{"formula": "monoclinic ZrO2(001) ALD starting surface with 7.5 bridging hydroxyls (OH) per nm²", "case": "reaction O-H* + Ta(NMe2)5 → O-Ta(NMe2)4* + HNMe2 (first ligand exchange), 1.07 nm² cell", "xc": "r2SCAN+rVV10", "zero-point correction to the adsorption energy before reaction [eV]": -0.01, "zero-point correction to the reaction energy (from the separated reactants to the separated products) [eV]": 0.04}